r²SCAN gives Hf3Pb (space group R3m) an average volume per atom of 23.2 Å3/atom. r²SCAN predicts that Zn₂PtCa (space group Cmcm, no. 63) has an average volume per atom of 18.8 Å3/atom. r²SCAN gives NaScSe2 (space group P-3m1) an average volume per atom of 23.2 Å3/atom. optB86b-vdW gives RbSrBr3 (space group Cmcm) an average volume per atom of 36.2 Å3/atom. r²SCAN predicts that Y₂CaH₄ (space group R-3m, no. 166) has an average volume per atom of 15.7 Å3/atom. r²SCAN+U predicts that MnCuK₂F₆ (space group Cmc2₁, no. 36) has an average volume per atom of 13.8 Å3/atom. GGA-PBEsol predicts that Li9Mg7N8 (space group F-43m) has an average volume per atom of 10.1 Å3/atom. r²SCAN+U predicts that La2CuNiO6 (space group C2/m) has an average volume per atom of 11.4 Å3/atom.